Calculated properties

crystal	symmetry	case	theory	remark	result
Yb2O2Te	P-3m1	at 3 GPa	HSE06	doubtful: two programs disagree under PBEsol; 4f levels left out	calculated bandgap energy 1.02 eV
CoNiPt2	P-6m2	-	HSE06	-	E_f -0.27 eV atom⁻¹